Computed values

## bare Mo(110) surface relative to amorphous SiO2 with 4.1 OH nm⁻², initial uptake of MoCl5 after the inhibitor 1-octanethiol (100 Pa; a layer with a one-molecule gap in each cell wherever it stays), at 10 Pa precursor
transition-state theory on rev-vdW-DF2//r2SCAN+rVV10 (no better than guessing on published processes) results
remark: this method missed its lab check on sticking probabilities; first steps on ideal surfaces, not a film's selectivity; one patch of a glass that a learned potential made; the slab has a lower form; this approach missed its lab check on selectivity; uptake on Mo(110) is rough; uptake on SiO2 may be too low
log10(R_Mo(110)/R_SiO2) for uptake at 250 °C: -3.2
log10(R_Mo(110)/R_SiO2) for uptake at 400 °C: -2.6
log10(R_Mo(110)/R_SiO2) for uptake at 550 °C: -2.2